zinc-blende SiGe, F_i, an ordered alloy, charge 0, spin 1/2, about Cs symmetry, nucleus: Ge with 4 Si at 2.38 to 2.41 Å, 3.27 Å from the atom with the most spin, mean of 2 alike
functional: HSE06
remark: this charge is never the stable one
integrated spin magnetization in the atom's Voronoi volume: 0.016 electrons
s-projected spin magnetization within the atom's PAW sphere: 0.004 electrons
atomic p spin population ρ_p (PAW sphere): -0.004 electrons
atomic d spin population ρ_d (PAW sphere): 0.004 electrons

Ge DB backed by three Ge atoms near the Ge(001)/GeO2 interface, at a depth of 1.5 Å in the Ge from interface 2
functional: HSE06
remark: one site in one model
total spin magnetization in charge state -1: 0.00 Bohr magnetons
shortest bond distance from the Ge atom, to a neighboring Ge, charge state -1: 2.471 Å
IAO partial charge on Ge (charge state -1): -0.21 e

atomic nitrogen adsorbed on the Al–Ir-terminated (110) surface of IrAl, 2.0 N/nm², most stable site
functional: rev-vdW-DF2
Δz of N from the topmost clean-surface atoms (positive outward): 0.69 Å
shortest d(N–Al): 1.84 Å
shortest d(N–Ir): 2.26 Å
N Bader charge: -1.60 e

tetragonal (P42/nmc) HfO2 with Pr on 6.25% of the cation sites and compensating vacancies on 1.56% of the O sites, stress-free, one quasi-random Hf30Pr2O63 cell
functional: LDA
remark: the same calculation in r2SCAN+rVV10 missed its lab check; the tetragonal cell is distorted, and is tetragonal only on average; the cell is held, and may deform if free; linear only in small fields
mean static dielectric constant at fixed strain: 33.4
lowest principal low-frequency permittivity at constant strain, electronic plus ionic: 21.2
ε_2^S (static, ε_1^S ≤ ε_2^S ≤ ε_3^S, principal values): 35.4
largest principal static dielectric constant at fixed strain: 43.5

gaseous RuH2(PF3)4, name: dihydridotetrakis(trifluorophosphine)ruthenium
functional: B2GP-PLYP-D3(BJ)//ωB97X-D3(BJ)
remark: not checked against measurements
IE_ad: 9.21 eV
adiabatic EA: 0.72 eV
anion vertical detachment energy: 3.64 eV

reaction of Si(OH)3-OPO(OH)2 (phosphosilicate glass model cluster) with OH⁻ in water to break the Si–O bond, explicit solvation by 3 further H2O, 1 mol dm⁻³ etchant, by an associative mechanism
functional: ωB97M-V/C-PCM//B3LYP-D4
remark: this method missed its lab check
reactant-complex free energy at 25 °C, referenced to the free reactants: -97.8 kJ mol⁻¹
G(TS1) − G(separated reactants) for Si–O bond formation with H transfer at 25 °C: -52.7 kJ mol⁻¹
Gibbs energy of the addition intermediate at 25 °C measured from the isolated reactants: -60.9 kJ mol⁻¹
ΔG of TS2 vs. separated reactants (Si–O cleavage, 25 °C): -58.8 kJ mol⁻¹
free energy of the product complex with respect to the isolated reactants at 25 °C: -87.2 kJ mol⁻¹

organosilica glass (SiCOH) with equimolar CH3 and Si (model composition Si22C22O33H66), one Ar atom
functional: transition-state theory on rev-vdW-DF2 on r2SCAN+rVV10 geometries
remark: not checked against measurements; the glass is a bond-switching model; uncertain by an order of magnitude or more; a real film may be far more permeable; in some cells the top is approximate, as no saddle converged, or the gas only turns or shifts at the saddle, or one of the path's saddles is unconfirmed, so the barrier may be too low
log10 of the permeability coefficient in mol/(m·s·Pa) at infinite dilution and 25 °C, median over 5 simulation cells: -19.7
log10 of the permeability coefficient in mol/(m·s·Pa) at infinite dilution and 200 °C, median over 5 simulation cells: -17.5
log10 of the permeability coefficient in mol/(m·s·Pa) at infinite dilution and 400 °C, median over 5 simulation cells: -16.4

Sn in bcc Mo (at the Σ3 (110) twist GB), replacing Mo, 1.19 solute atoms per nm²
functional: r2SCAN + Landauer transport
remark: this method missed its lab check on pure metals' clean boundaries; may not be converged
solute contribution to the specific grain boundary resistance: 0.167 fΩ m²
RA: 0.927 fΩ m²
average electron reflection coefficient: 51.7 %
Landauer–Büttiker conductance per unit area: 0.5583 ×10¹⁵ S/m²

breakup of the free negative ion CHBrI2⁻ into CHBrI⁻ and I fragments
functional: ωB97M-V//ωB97X-D3(BJ)
remark: not checked against measurements
E_diss at 0 K: 1.48 eV

layered hexagonal (held flat) Al0.75Sc0.25N with La on 4.17% of the cation sites, stress-free, one quasi-random Al34Sc12La2N48 cell
functional: r2SCAN+rVV10
remark: not checked against measurements
a-axis lattice constant: 3.442 Å
c-axis lattice constant: 4.324 Å

N_O in amorphous In-Zn oxide (In:Zn = 1:5), site: O, original coordination: 4 Zn (1.94, 1.94, 2.03, 2.14 Å)
functional: DD-PBE0
remark: a learned potential made the glass; not checked against measurements, and a related check on crystals missed; a single hole may be bound too weakly; one site in one model
(+1/0) defect level below the bottom of the conduction band: 0.98 eV
(0/−1) defect level below the bottom of the conduction band: 0.90 eV
(+1/0) defect level above the top of the valence band: 1.71 eV
(0/−1) defect level above the top of the valence band: 1.79 eV

SiH(NMe2)3 adsorbed on bare bixbyite Y2O3(111), coverage 0.52 per nm², reacted: split into SiC6H18N3 (on O and Y) and H (on Y), 1 Si-H bond opened
functional: rev-vdW-DF2//r2SCAN+rVV10
remark: not checked against measurements; other products may be lower
reactive adsorption energy relative to the gas-phase molecule (negative = exothermic): -2.16 eV

reaction Ir(CH2CHCHCH2)Cp(g) + 3 CH3OH(g) → Ir(s) + 9/2 C2H2(g) + 3 CO(g) + 7 H2(g)
functional: ωB97M(2) with measured sublimation enthalpies
remark: the same calculation in ωB97M-V missed its lab check
enthalpy of reaction at 298 K: 11.86 eV

pristine Ru(0001), bis(2,4-dimethylpentadienyl)ruthenium adsorbed, slab cell with a surface area of 1.01 nm²
functional: transition-state theory on r2SCAN+rVV10
remark: crowded by its periodic images; the adsorbed molecule has a nearly broken bond
E_a(molecular desorption, 250 °C) in the Arrhenius rate law: 3.93 eV
log10 A (s⁻¹), molecular desorption, 250 °C: 19.7
log10 of the rate coefficient for molecular desorption in s⁻¹ at 150 °C: -27.1
log10 of the rate coefficient for molecular desorption in s⁻¹ at 250 °C: -18.2
log10 of the rate coefficient for molecular desorption in s⁻¹ at 350 °C: -12.1
log10 of the rate coefficient for molecular desorption in s⁻¹ at 450 °C: -7.8

gas-phase reaction AlH(CH3)Cl → Al(CH2)Cl + H2
functional: CCSD(T)//PBE0-D3(BJ)
remark: not checked against measurements
enthalpy change for the reaction at 298 K: 289.6 kJ mol⁻¹

intermediate in the aqueous cleavage of the Ge-O bond of GeH2(GeH3)-OH (a cluster model of germanium) by F⁻, 3 further explicit waters, etchant at 1 mol/L, associative path; at this point: adduct
functional: ωB97M-V/SMD//B3LYP-D4
Wiberg bond order between the central Ge and the leaving O: 0.54
charge of the central Ge in Knizia's intrinsic atomic orbital scheme: 0.71 e
leaving-oxygen IAO charge: -0.91 e
Ge-F Wiberg bond order (new bond): 0.25